Computed values

| formula | method | result |
|---|---|---|
| lone Au adatom on bare wurtzite ZnO(10-10) | r²SCAN+rVV10 | closest O separation at the energetically most favourable adsorption site 2.19 Å; zad − z_top(clean) at the lowest-energy site 1.65 Å; atoms-in-molecules (AIM) charge at the lowest-energy site -0.04 e; adatom local spin magnetic moment, magnitude, by Hirshfeld analysis at the energetically most favourable site 0.63 Bohr magnetons |
| adsorbed Pd monomer on clean HfO2(-111) (monoclinic phase) | r²SCAN+rVV10 | shortest distance to an O atom at the transition state of the lowest-barrier hop 2.05 Å; adatom height at the transition state of the easiest hop, relative to the clean surface's outermost atom 1.39 Å; q_Bader at the saddle point of the easiest hop 0.02 e; absolute Hirshfeld spin moment of the adatom at the saddle point of the easiest hop 0.00 Bohr magnetons |
| lone Ni adatom on bare anatase TiO2(101) | r²SCAN+rVV10 | shortest distance to an O atom at the transition state of the lowest-barrier hop 1.93 Å; adatom height at the transition state of the easiest hop, relative to the clean surface's outermost atom 0.38 Å; q_Bader at the saddle point of the easiest hop 0.82 e; absolute Hirshfeld spin moment of the adatom at the saddle point of the easiest hop 1.00 Bohr magnetons |